Simulation summary

Compound & Space group & System & measured & Theory & Remark & Electron affinity χ [eV] \\
\hline
bismuth iodide (BiI$_3$) & P$\bar{3}$1m, trigonal & 2D sheet, 2-layer & - & LDA & - & 4.36 \\
Ca3CdO4 & P4/mmm & (110) surface, 4.8 Å film & - & r²SCAN & - & 1.87 \\
gallium antimonide (GaSb) & - & (110) slab, around 13 Å in thickness & - & HSE06@PBE & - & 3.88 \\
BiNbTe4 & Imma & (110) surface, 5.7 Å film & - & PBEsol & - & 4.58 \\
InSbTe$_3$ & - & 2D sheet & - & r²SCAN & - & 5.13 \\
B3 aluminum antimonide(110) surface & - & 10.9 Å thick & electron affinity 3.65 eV (single crystal, (110) face, photoelectric threshold minus gap) & PBEsol+D3 & - & 4.45 \\
polar orthorhombic zirconium dioxide(100) surface & - & 13.1 Å thick & ZrO2 (phase not stated): electron affinity 2.5 eV & optB88-vdW & - & 3.75 \\
2H-tin(IV) sulfide & P$\bar{3}$m1, trigonal & 2D sheet, number of layers: 1 & SnS2 (P-3m1): electron affinity 4.2 eV & optB88-vdW & - & 5.51 \\
cesium hexachlorotungstate(IV) (Cs$_2$WCl$_6$) & - & (110) slab, ca. 7 Å thick, outermost chlorine exchanged for fluorine & - & HSE06 & - & 3.29 \\
ordered MoSe$_{0.5}$Te$_{1.5}$ & Pmn2$_1$, orthorhombic & 2D sheet, 2-layer & - & HSE06 & doubtful & 3.59 \\
ordered Zr$_{0.5}$Ti$_{0.5}$O$_2$(001) surface & P2/c, monoclinic & 10.2 Å thick & - & LDA & - & 3.95 \\
calcium chloride (CaCl$_2$) & R$\bar{3}$m, rhombohedral & 2D sheet, 5-layer & - & LDA & - & 2.98 \\
LiInO2 & I41/amd & (100) surface, 4.3 Å film & - & PBE+rVV10L & - & 3.65 \\
PbS$_2$Se$_2$Sn$_3$ & - & 2D sheet & - & LDA & doubtful & 3.68 \\
ordered W$_{0.5}$Mo$_{0.5}$Se$_{1.5}$Te$_{0.5}$ & - & 2D sheet & - & r²SCAN & doubtful & 3.92 \\
wurtzite zinc(II) oxide(10$\bar{1}$0) surface & P6$_3$mc, hexagonal & 8.5 Å thick & electron affinity 4.6 eV (single crystal, (10-10) face, sputtered and annealed, extrapolated to time zero after annealing, ARUPS) & PBE0@PBE & - & 4.42 \\
GeN$_2$OSi(100) surface & P2$_1$, monoclinic & 19.2 Å thick & - & LDA & - & 4.19 \\
brucite H$_2$MgO$_2$ & P$\bar{3}$m1, trigonal & 2D sheet, number of layers: 1 & - & r2SCAN+rVV10 & - & 0.74 \\
Br$_6$CdPb$_2$ & - & 2D sheet & - & SCAN & - & 3.88 \\
ordered Sb$_2$Se$_{1.5}$S$_{1.5}$ & - & 2D sheet & - & RPBE & - & 4.18 \\
CaFCl & P63/mmc & (11-20) surface, 3.9 Å film & - & PBE & - & 2.64 \\
magnesium acetylide (MgC$_2$) & I4/mmm, tetragonal & (001) surface, 16.9 Å thick & - & SCAN & - & 4.66 \\
BiGa$_2$SbTe$_6$ & Pm, monoclinic & 2D sheet, number of layers: 1 & - & HSE06@PBE & doubtful & 4.38 \\
HSi$_3$ & - & 2D sheet & - & HSE06@PBE & - & 3.48 \\
wurtzite cadmium telluride(10$\bar{1}$0) surface & - & 16.2 Å thick & CdTe (F-43m): electron affinity 4.28 eV (p-type) & PW91 & - & 4.32 \\
BiO$_2$Rb(001) surface & C2/c, monoclinic & 12.6 Å thick & - & PBEsol & - & 2.39 \\
hexagonal InGaO3 & P63/mmc & (10-10) surface, 8.6 Å film & - & LDA & - & 5.15 \\
ordered GeS$_{0.5}$Se$_{0.5}$ & Pmc2$_1$, orthorhombic & 2D sheet, 4-layer & - & LDA & doubtful & 3.79 \\
CoNaOTe(11$\bar{2}$0) surface & R3m, rhombohedral & 9.8 Å thick & - & PBEsol & doubtful: the cells may differ in a second way, such as a distortion that only some of them made, so their differences needn't come from the stated change & 3.97 \\
rocksalt barium sulphide(110) surface & Fm$\bar{3}$m, cubic & 15.7 Å thick & BaS (cubic, Fm-3m): electron affinity 0.84 eV (800 K) & PBEsol & - & 2.26 \\
AlBN2 & - & (010) film, about 10 Å thick (on the ordered crystal's own axes), with Ga for the outermost Al & - & PBE & - & 3.57 \\
zinc silicon nitride (ZnSiN$_2$) & R3m, rhombohedral & (11$\bar{2}$0) surface, 6.1 Å thick & - & HSE06@PBE & - & 3.81 \\